PET-OMat-S (machine-learned potential) gives Ni6Cu3Sn2Sb (P-3m1) a formation energy of -0.12 eV per atom.
HSE06 hybrid DFT gives CaYAgS3 (100) (No. 11) (t_film = 14.6 Å) a calculated band gap of 1.84 eV.